{"compound": "LiCuGa2S4", "space_group": "I-42m, No. 121", "system": "neutral Cu(Ga) center, 32-atom cell, from the pure elements", "method": "LDA", "remark": "doubtful: it includes the strain energy of another functional's geometry", "E_f [eV]": 2.43}
{"compound": "orthorhombic tridymite (SiO2)", "space_group": "C2221, No. 20", "system": "neutral V(Si) center, 36-atom cell, Si-rich", "method": "PBE", "remark": "doubtful: it includes the strain energy of another functional's geometry", "E_f [eV]": 14.11}
{"compound": "Zn6S2Se3Te", "space_group": "Pm", "system": "neutral Se interstitial, 24-atom cell, from the pure elements", "method": "r2SCAN", "E_f [eV]": 2.52}
{"compound": "MgO", "space_group": "P42/mnm, No. 136", "system": "neutral V(Mg) center, 32-atom cell, Mg-rich", "method": "MACE-MPA-0 (machine-learned potential)", "E_f [eV]": 7.42}
{"compound": "rock-salt ZrN", "space_group": "Fm-3m", "system": "neutral N interstitial, 32-atom cell, N-rich", "method": "r²SCAN+rVV10", "remark": "doubtful: it includes the strain energy of another functional's geometry", "E_f [eV]": 2.46}
{"compound": "GeSb2Se2Te2", "space_group": "R3m, No. 160", "system": "neutral V(Se) center (next to 3 Sb), 28-atom cell, from the pure elements", "method": "rev-vdW-DF2", "E_f [eV]": 1.51}
{"compound": "tetrataenite (NiFe)", "system": "neutral O(i) center, 32-atom cell, Fe-rich", "method": "r2SCAN", "E_f [eV]": 0.12}
{"compound": "K2PtH6", "space_group": "Fm-3m, No. 225", "system": "neutral V(H) center, 36-atom cell, from the pure elements", "method": "PBE", "E_f [eV]": 1.35}
{"compound": "C15 LaIr2", "system": "neutral V(La) center, 24-atom cell, Ir-rich", "method": "PET-MAD-S 1.6 (machine-learned potential)", "E_f [eV]": 1.38}
{"compound": "In3GaAlAs5", "space_group": "Cm, No. 8", "system": "neutral In(As) center (next to 3 Al and 1 In), 30-atom cell, from the pure elements", "method": "r2SCAN", "remark": "doubtful", "E_f [eV]": 2.97}
{"compound": "β-Y2Si2O7", "system": "neutral V(O) center (site 2 of 3), 33-atom cell, from the pure elements", "method": "r²SCAN+D3(BJ)-ATM", "E_f [eV]": 6.17}
{"compound": "Sn3SiO8", "space_group": "R-3, No. 148", "system": "neutral H(i) center, 24-atom cell, from the pure elements", "method": "MACE-MPA-0 (machine-learned potential)", "E_f [eV]": -0.04}
{"compound": "ScGaN2", "space_group": "R-3m, No. 166", "system": "neutral Sc(Ga) center, 28-atom cell, from the pure elements", "method": "LDA", "remark": "doubtful: it includes the strain energy of another functional's geometry", "E_f [eV]": -3.78}
{"compound": "zinc-blende SiGe", "space_group": "F-43m", "system": "neutral Ge-on-Si antisite, 32-atom cell, Ge-rich", "method": "LDA", "remark": "doubtful: it includes the strain energy of another functional's geometry", "E_f [eV]": -0.02}
{"compound": "HfTi2N3", "space_group": "P-3m1, No. 164", "system": "neutral V(N) center (next to 3 Hf and 3 Ti), 24-atom cell, from the pure elements", "method": "PBEsol", "remark": "doubtful", "E_f [eV]": 3.16}
{"compound": "Nb2WCN2", "space_group": "Amm2", "system": "neutral N vacancy (next to 2 Nb and 4 W), 30-atom cell, from the pure elements", "method": "PBEsol", "E_f [eV]": 3.89}
{"compound": "TiTaAl4", "space_group": "Amm2, No. 38", "system": "neutral V(Al) center (site 4 of 4), 36-atom cell, from the pure elements", "method": "rSCAN", "remark": "doubtful: it includes the strain energy of another functional's geometry", "E_f [eV]": 2.27}
{"compound": "HfMoN2", "space_group": "P-6m2", "system": "neutral Mo vacancy, 32-atom cell, from the pure elements", "method": "r2SCAN", "remark": "doubtful: it includes the strain energy of another functional's geometry", "E_f [eV]": -0.39}
{"compound": "Sc2GaAlO6", "space_group": "R3, No. 146", "system": "neutral V(Al) center, 40-atom cell, from the pure elements", "method": "PBEsol", "E_f [eV]": 12.56}
{"compound": "Ti2NbMoN4", "space_group": "P-3m1, No. 164", "system": "neutral V(N) center (next to 3 Nb and 3 Ti), 32-atom cell, from the pure elements", "method": "r2SCAN", "E_f [eV]": 3.28}
{"compound": "Hf2Zr2N3", "space_group": "R3m, No. 160", "system": "neutral V(N) center (next to 6 Zr), 28-atom cell, from the pure elements", "method": "rSCAN", "remark": "doubtful: it includes the strain energy of another functional's geometry", "E_f [eV]": 4.13}
{"compound": "HfZrC2", "space_group": "P4/nmm, No. 129", "system": "neutral Zr(Hf) center, 32-atom cell, from the pure elements", "method": "PBEsol", "E_f [eV]": 0.20}
{"compound": "phi-AgIn2", "space_group": "I4/mcm, No. 140", "system": "neutral V(In) center, 24-atom cell, Ag-rich", "method": "PET-OMat-S (machine-learned potential)", "E_f [eV]": 0.41}
{"compound": "In2GaAs3", "space_group": "P3m1, No. 156", "system": "neutral V(Ga) center, 24-atom cell, from the pure elements", "method": "PBE", "remark": "doubtful", "E_f [eV]": 3.02}